First-principles data

At the DD-PBE0 on HSE06 geometries level, a silicon dopant on an aluminum site neighboring a titanium dopant on an aluminum site in wurtzite AlN (space group #186) (charge -1, spin 3/2, about C1 symmetry, nucleus: Al with 4 N at 1.89 to 1.96 Å, 2.87 Å from the atom with the most spin) shows a quadrupole coupling eQVzz/h of ²⁷Al of -4.65 MHz and a net spin on the atom (in its Voronoi cell) of 0.172 electrons.
According to PBEsol on HSE06 geometries, an yttrium dopant on an aluminum site neighboring an oxygen interstitial in alpha-Al2O3 (space group #167) (charge -1, spin 1/2, about C1 symmetry, nucleus: Al with 7 O at 1.85 to 2.13 Å, 2.0 Å from the atom with the most spin) (remark: this charge is never the stable one) has a quadrupole coupling eQVzz/h of ²⁷Al of 2.75 MHz and a net spin on the atom (in its Voronoi cell) of -0.004 electrons.